Calculated properties

gaseous MgF(OH), name: fluoro(hydroxo)magnesium by binary-encounter-Bethe (BEB) theory on G0W0 levels//ωB97X-D3(BJ) (remark: not checked against measurements) → total electron-impact ionization cross section at 12 eV 0.0847 Å², total electron-impact ionization cross section at 15 eV 0.635 Å², total electron-impact ionization cross section at 20 eV 1.85 Å², total electron-impact ionization cross section at 30 eV 3.56 Å², total electron-impact ionization cross section at 50 eV 5.16 Å², total electron-impact ionization cross section at 70 eV 5.67 Å²
α-Al2O3 [R-3c], Ta on Al's site, charge 0, spin 1, about C3 symmetry, nucleus: O with 3 Al at 1.81 to 1.97 Å and 1 Ta at 2.05 Å, 2.05 Å from the atom with the most spin, mean of 3 alike by DD-PBE0 on HSE06 geometries → isotropic ¹⁷O hyperfine coupling a 1.68 MHz, axial ¹⁷O hyperfine coupling b (A∥ = a + 2b) 2.35 MHz, quadrupole coupling eQVzz/h of ¹⁷O 1.92 MHz, net spin on the atom (in its Voronoi cell) 0.098 electrons